First-principles data

According to rev-vdW-DF2, CH3O adsorbed on Rh(100) (lateral cell area: 1.16 nm²) (remark: the surface itself rearranges; at best metastable in rev-vdW-DF2; a forced packing, past saturation) has a mean formation energy per adsorbate (12.0 per nm², against CH4(g), H2O(g) and H2(g)) of 1.72 eV.

At the r2SCAN+rVV10//rev-vdW-DF2 level, Al-terminated NiAl(100) with an adlayer of F atoms (lateral cell area: 1.0 nm²) (remark: not checked against measurements) shows a mean formation energy per adsorbate (1.0 per nm², against F2(g)) of -5.11 eV, a mean formation energy per adsorbate (4.0 per nm², against F2(g)) of -5.03 eV, a mean formation energy per adsorbate (6.0 per nm², against F2(g)) of -5.03 eV, a mean formation energy per adsorbate (8.0 per nm², against F2(g)) of -4.99 eV, a mean formation energy per adsorbate (10.0 per nm², against F2(g)) of -4.98 eV and a mean formation energy per adsorbate (12.1 per nm², against F2(g)) of -4.94 eV.